We ran RPBE ΔSCF on r²SCAN+rVV10 geometries on a surface Ru atom (bonded to 6 Al and 4 Ru, and to O of the adsorbate; 0.1 Å above the adsorbate-free surface's top heavy atom) beside intact adsorbed N2O on bare RuAl (110) substrate (adsorbed at a surface density of 1.00 × 10¹⁴ per cm²) (remark: its lab check passed, but had no case like this; at best metastable, as a reacted form is lower) and found that its Ru 3d5/2 BE shift from the substrate signal is 0.35 eV.